MnIn2TiO6 (P-6m2, hexagonal) was studied in LDA, where its a equals 3.317 Å and its unit-cell parameter c equals 11.93 Å.

A neutral vacant Nb site (Va_Nb) in ordered LiTa0.5Nb0.5O3 (R3, rhombohedral) (pure-element reservoirs, 40-atom supercell) was studied in r2SCAN (remark: doubtful: it includes the strain energy of another functional's geometry), where its defect formation energy equals 18.5 eV.

CuSn3O4 (P4mm, tetragonal) was studied in rev-vdW-DF2, where its volume equals 17 A^3/atom.

Within PET-OMat-S+D3(BJ) (machine-learned potential), ordered Sn2Si0.5Ge0.5C2 (I-4, tetragonal) is found to have a volume of 17 A^3/atom.

ordered Zn0.5Cd0.5Ge0.5Si0.5O3 (R3, rhombohedral) was studied in rSCAN (remark: doubtful: it includes the strain energy of another functional's geometry), where its enthalpy of formation equals -2.0 eV per atom.

ordered Mg0.25Hg0.25Zn0.5O (P3m1, trigonal) was studied in WC (remark: doubtful: it includes the strain energy of another functional's geometry), where its enthalpy of formation equals -1.5 eV per atom.

Within EAM (force field), a (100)-oriented surface of AgAl6 (C2/m, monoclinic) (13.0 Å thick layer) is found to have an E_surf of 1.1 J/m².

A (110)-oriented surface of CsCl-type LiPd (Pm-3m, cubic) (4.2 Å thick layer) was studied in PBEsol, where its workfunction equals 3.9 eV.